Computed values

[GFN1-xTB (tight binding)] In5P4As (space group I-4): cell volume per atom = 26.9 Å³ per atom
[rev-vdW-DF2] Ge2Ga2Se5 (space group P-3m1): a-axis length = 3.837 Å, length of lattice vector c = 15.68 Å, mass per unit volume = 5.647 g/cc, mean NN distance = 2.652 Å
[DFT (PBEsol)] AgAlPt3O8 (space group R3m), -1% equibiaxial strain in (0001): strain component in the direction normal to (0001) = 1.116 %
[PET-OMat-S (machine-learned potential)] Co5Ru3Si2Ge2 (space group Pmm2) (remark: without LO-TO splitting): top zone-centre optical mode = 418 1/cm
[DFT (PBEsol)] ordered Al0.5Ga0.5P0.75As0.25 (space group Pm), pressure: 1 GPa: a-axis length = 6.370 Å, b-axis lattice constant = 3.870 Å, length of lattice vector c = 6.697 Å, mass per unit volume = 3.634 g/cc, mean NN distance = 2.362 Å, minimum distance from Ga to its nearest neighbors = 2.355 Å
[r2SCAN+D3(BJ)] CaCdZn (space group Ima2): electronic DOS in a window of about ±0.2 eV centered on the Fermi energy = 0.508 states/eV per atom
[WC] PbCdS2 (space group P4/mmm): theoretical E_gap = 0.00 eV
[DFT (PBE)] GeS, freestanding sheet, under an in-plane biaxial strain of -2%: valence band maximum below the vacuum level = 4.80 eV
[MACE-MPA-0 (machine-learned potential)] ordered Mg0.5Zn0.5O (space group R-3m): K0 = 161 GPa
[r2SCAN meta-GGA] Nb2WTiO8 (space group Pm), +0.8% equibiaxial strain in (001) (remark: doubtful): strain energy = 1.031 meV/atom
[DFT (PBEsol)] Al2PBi (space group R-3m), -1.2% equibiaxial strain in (0001): cell volume per atom = 20.3 Å³ per atom
[DFT (PBEsol)] ordered LaGa0.5Al0.5O3 (space group P4/mmm), pressure: 5 GPa: relative change in volume ΔV/V0 = -2.327 %